polar o-phase (Pca21) HfO2 (010) film with 6 layers of metal ions and vacuum on both sides, polar axis [001], no adsorbates by r2SCAN+rVV10 (remark: not checked against measurements) → surface stress along the cell's 5.04 Å edge (positive if tensile) -2.23 N/m, surface stress perpendicular to the cell's 5.04 Å edge (positive if tensile) 1.14 N/m, magnitude of the shear surface stress along the cell's 5.04 Å edge 0.01 N/m
amorphous SiO2 with 4.1 OH/nm², reaction O-H* + Ru(acac)2(CO)2 → O-Ru(acac)(CO)2* + Hacac (Ru(acac)2(CO)2 = bis(acetylacetonato)dicarbonylruthenium) at a full inhibitor layer of (dimethylamino)trimethylsilane (bound by SiMe3(NMe2) + H* → SiC3H9* + C2H7N; 2.8 per nm²), less one molecule per cell,, supercell area 1.45 nm², p_gas = 10 Pa by transition-state theory on optB88-vdW//r2SCAN+rVV10 (remark: not checked against measurements; crowded by its periodic images; from a constrained structure, not a true saddle; one patch of a glass that a learned potential made; the slab has a lower form; the top may be a constrained point on the way into the layer; with estimated vibrations) → Arrhenius activation energy of the reaction from the adsorbed state (250 °C) 1.46 eV, log10 of the rate constant of the reaction from the adsorbed state in s⁻¹ (250 °C) -3.0
product complex (PC) for the ligand exchange IrCl3(g) + BH3(g) → IrHCl2(g) + BH2Cl(g), triplet state by PBE0-D3(BJ)//ωB97X-D3(BJ) (remark: not checked against measurements; strong spin-orbit coupling is left out) → enthalpy at 298 K relative to the separated reactants -189.7 kJ/mol
decomposition of surface-bound AlHF to surface-bound AlF and hydrogen adatom on Ru(0001) by optB88-vdW//rev-vdW-DF2 (remark: this method puts whole depositions too far uphill) → reaction energy (each species adsorbed separately) -0.05 eV
H loss from cyclo[CH(SiH3)CHCHCHCH]* to the surface, giving cyclo[CH(SiH2)CHCHCHCH]* + H*, on Co/Si-terminated CoSi(100) by harmonic transition-state theory on r2SCAN+rVV10//rev-vdW-DF2 (remark: the same calculation in rev-vdW-DF2 missed its lab check on barriers; the barrier may be too low, as DFT didn't follow the whole path; it probably has a faster way to split; the slab's lower magnetic state isn't used) → log10 of the forward rate constant in s⁻¹ (200 °C) 11.9, log10 of the forward rate constant in s⁻¹ (300 °C) 12.2, log10 of the forward rate constant in s⁻¹ (400 °C) 12.4, log10 of the backward rate constant in s⁻¹ (300 °C, per site at unit coverages) 6.1, log10 of the reaction probability per collision from the gas (300 °C) 0.0
adsorbate-free Ir (111) facet, surface Ir atom (bonded to 9 Ir, and to Cl of the adsorbate; 0.1 Å above the adsorbate-free surface's top heavy atom; one of 2 alike) beside intact adsorbed HfCl4, θ = 0.98 nm⁻² by r2SCAN+rVV10 → shortest bond length Ir-Ir 2.70 Å, longest bond length Ir-Ir 2.78 Å, bond length Ir-Cl (to the adsorbate) 2.46 Å
single H atom adsorbed on Cu(110) by DFT-PBEsol (remark: the same calculation in r2SCAN+rVV10 missed its lab check on barriers) → hopping diffusion barrier in the easiest direction 0.138 eV
Ni_i in amorphous Si3N4, total cell charge +2, mean over cells of the lowest-energy site by DFT-r2SCAN (remark: this method missed its lab check; a learned potential made the glass; the guest binds to a flaw of the glass in some cells) → distance from Ni to its nearest atom 2.00 Å
diamond cubic Si in Fd-3m, Cd on Si's site, charge 0, spin 1, about C3v symmetry, nucleus: Si with 3 Si at 2.31 to 2.34 Å and 1 Cd at 2.57 Å, with the most spin, mean of 3 alike by r2SCAN on HSE06 geometries (remark: the ground state is unsure) → net spin on the atom (in its Voronoi cell) 0.253 electrons
rhodium aluminide in Pm-3m, cubic, random substitution of aluminum by rhodium, 6.1 defects per 100 lattice sites, i.e. 12% of the Al sublattice by LDA on PBEsol geometries → density of states at the Fermi level 0.54 states/(eV atom)
gaseous RhCl(CO)2 by PBE0-D3(BJ) → dipole moment 2.63 D, HOMO energy -7.83 eV, calculated HOMO-LUMO gap 4.46 eV, zero-point energy 47.6 kJ/mol, standard entropy at 298 K 357 J/(mol K)
TiSi2 in Fddd, Pd migration by the vacancy mechanism, on Si's site, paired with a vacancy of Si, axes a < b < c by PBEsol on r2SCAN geometries (remark: the same calculation in r2SCAN missed its lab check; an upper bound) → activation energy of diffusion at a fixed vacancy concentration 0.39 eV
aqueous conversion of [CeF(H2O)7]²⁺ (distorted dodecahedral, doublet) to [CeF(H2O)8]²⁺ (tricapped trigonal prismatic, doublet), balanced with H2O(l) by PBE0-D3(BJ)/SMD//B3LYP-D4 with no outer waters (remark: not checked against measurements) → standard Gibbs energy change at 25 °C 9.6 kJ/mol
H/4H-SiC(0001) (1 ML, Si on-top sites), loss peak (mostly the Si-H stretch of SiH bonded to three C) in the infrared difference spectrum (after less before, reacting groups only, field normal to the surface, 20 cm-1 line width) of the step Si-H* + HfCl4 → Si-HfCl3* + HCl, 1.0 nm² surface cell by r2SCAN+rVV10 (remark: not checked against measurements; the product may have lower forms) → infrared intensity lost (per cell, as that of one line of the same height) 80 km/mol
SiH2N(CH3)2 on Si-terminated NiSi2(111) by rev-vdW-DF2 → shortest bond from adsorbate N to surface Si 1.99 Å, shortest bond from adsorbate Si to surface Si 2.36 Å, C-N bond length within the adsorbate 1.50 Å, N-Si bond length within the adsorbate 1.93 Å, Si-H bond length within the adsorbate 1.50 Å
La_Hf–V_O pair at the 180° (100) DW in polar o-phase Hf0.5Zr0.5O2 (Pca2_1), tetragonal displacement pattern reversed, zero shift between polar layers, layered cation ordering alternating along the c axis, defect pair with q = +1 at (0, 0, 0) and (0.25, -0.25, -0.25) in nonpolar parent coordinates, O site of coordination number 3, areal pair density 1/(51 Å²) on the wall by LDA on r2SCAN+rVV10 geometries (remark: not checked against measurements; the defect partly reverses its neighbours; the defect changes its form as the wall passes; uncorrected for its images' field, which can attract the wall) → size of its energy difference between the two domains 0.160 eV